First-principles data

| compound | symmetry | case | method | remark | calculated band gap [eV] |
|---|---|---|---|---|---|
| Rb₂SiH₆ | Fm-3m, cubic | under biaxial strain of -3% in the (111) plane | rSCAN | - | 2.45 |
| cubic K2TeCl6 | Fm-3m | on the lattice of Rb2TeCl6 | GW (G0W0@PBEsol) | - | 4.12 |
| AlAgCo₂ | P4/mmm, tetragonal | keeping the Co₂CuAl lattice | HSE06 | doubtful: it relaxed to a cell whose proportions differ from the given one's by over 8% | 0.00 |
| CuBaSO | Pmmm, orthorhombic | under uniaxial strain of -1.5% in the [001] direction | vdW-DF3-opt2 | - | 0.00 |
| Ni₃Sc₂ | Cmce, orthorhombic | - | HSE06 | - | 0.00 |
| IrC₆N₆H₃ | P-31m, trigonal | - | revTPSS | - | 5.73 |
| Cu₃SrGe₄O₁₂ | Im-3, cubic | - | HSEsol | - | 3.55 |
| SnNiRhSc | I-4m2, tetragonal | keeping the ScRhPtSn lattice | GGA-PBEsol | - | 0.00 |
| copper monosulfide | P3m1, trigonal | - | r2SCAN+SOC | - | 0.00 |
| Rh₂CoFe₅ | I4/mmm, tetragonal | under biaxial strain of -2.25% in the (001) plane | PBEsol+DMFT | - | 0.00 |
| AuSbTe₂ | Amm2, orthorhombic | - | GGA-PBEsol | - | 0.00 |
| MgCo2AsP | I4mm | - | HISS | - | 0.00 |
| ordered Mg₀.₂₅Hg₀.₇₅S | P-43m, cubic | - | HSE06 | - | 1.33 |
| V3MnO8 | Cm | - | HSE06 | doubtful | 1.14 |
| CuAuCs₂Te₂ | C2/m, monoclinic | - | HSE06 | - | 2.41 |
| Fe₆TiGe₆ | Immm, orthorhombic | - | r²SCAN | - | 0.00 |
| AlRbSe₂O₈ | P-3m1, trigonal | pressurized to 12 GPa | r²SCAN | - | 4.21 |
| ordered TiI₂.₅Br₀.₅ | Amm2, orthorhombic | under biaxial strain of +2% in the (001) plane | HSE06+D3 | - | 1.58 |
| VNi₂AgS₄ | P-42m, tetragonal | under biaxial strain of +1% in the (001) plane | HSE06 | doubtful | 1.19 |
| CrVCa₂F₁₀ | P-1, triclinic | pressurized to 6 GPa | GGA-PBEsol | - | 0.20 |
| InSc₅N₆ | P4/mmm, tetragonal | - | HSEsol | - | 1.09 |
| ordered Cd₀.₇₅Zn₀.₂₅S | R-3m, rhombohedral | pressurized to 4 GPa | PBEsol+D3 | doubtful: the gap is so narrow that the bands may be crossed or inverted | 0.06 |
| PbSrGe₂O₆ | Fm-3m, cubic | under uniaxial strain of +0.75% in the [111] direction | vdW-DF3-opt2 | - | 0.00 |
| Ti5MoRu4 | P4/mmm | +4.5% shear strain between [001] and [110] | GGA-PBEsol | - | 0.00 |